crystal & system & functional & remark & stable charge with the Fermi level at the VBM of Si0.75Ge0.25 [e] & stable charge with the Fermi level at the CBM of Si0.75Ge0.25 [e] \\
\hline
near-interfacial silicon vacancy in a SiO2/Si0.75Ge0.25 heterostructure ((110) orientation, Si0.75Ge0.25 strained in plane to match silicon) & 4.5 Å into Si0.75Ge0.25 from interface 2, local environment 1 Ge + 3 Si & HISS & one site in one model; shallow levels aren't counted; a broken-symmetry spin state & 0.00 & -1 \\